Calculated properties

* orthorhombic RbNa2AgBr4 [#63]: r2SCAN+rVV10 shifted to the HSE06 gap index of refraction for a-polarized light (589 nm) 1.79, index of refraction for b-polarized light (589 nm) 1.78, refractive index along the c axis at 589 nm 1.77
* monoclinic Ba2Nb6O15(TeO3)2 [#12]: r2SCAN average QTAIM atomic volume of Ba 24.4 Å3, average QTAIM atomic volume of Nb 9.2 Å3, average QTAIM atomic volume of Te 17.3 Å3, average QTAIM atomic volume of O 14.9 Å3
* KAuGeS3 [P21/c]: r2SCAN+rVV10 shifted to the HSE06 gap direct-transition absorption onset at α = 1 × 10⁴ cm⁻¹ 3.22 eV, calculated offset of the absorption onset above the band gap 0.06 eV, direct-transition absorption onset at α = 10 × 10⁴ cm⁻¹ 3.54 eV, absorption coefficient at 589 nm from direct transitions 0.00 per μm, ideal solar conversion efficiency of a 0.5 micron thick PV cell without phonon-assisted absorption 2.6 %
* tetragonal ErPt2Si2 [#129]: r2SCAN modulus of rigidity 26.4 GPa, Young's modulus (Y) 75.2 GPa, Poisson's ratio 0.43, calculated density 12 g/cm³, K 168 GPa, universal anisotropy factor A_U 25
* tetragonal Sr2CuTeO6 (strontium copper tellurate) [#87]: r2SCAN O 2p electron count per atom (filled states) 5.2, DOS-weighted average of E − E_VBM over occupied O 2p states -2.83 eV
* monoclinic Sc4AsPTe2 [#10]: r2SCAN ΔE_f -1.54 eV/atom
* C6H7NO6S2 [P-1]: HSE06 calculated minimum direct band gap 4.98 eV, calculated electronic band gap E_g with SOC included 4.97 eV
* trigonal HgInZrI6 [#149]: r2SCAN+rVV10 effective hole mass parallel to the ab plane 4.0 mₑ
* orthorhombic GeSb2Te4 (GST-124) [#55]: r2SCAN+rVV10 electron DOS effective mass 0.50 mₑ, N_C (300 K) 8.8e+18 cm^-3, spacing of the two lowest CBs 0.42 eV, effective mass (holes) 0.39 mₑ, hole DOS effective mass 1.7 mₑ, effective density of states in the valence band at 300 K 5.4e+19 cm^-3
* NaNiScF6 [P-31c]: r2SCAN+U nickel site moment 1.75 Bohr magnetons, fluorine site moment 0.03 Bohr magnetons
* monoclinic KTl2TcI8 [#10]: r2SCAN+rVV10 ΔE_f -0.57 eV/atom
* Mg3RuGa2 [Immm]: r2SCAN ΔE_f -0.21 eV/atom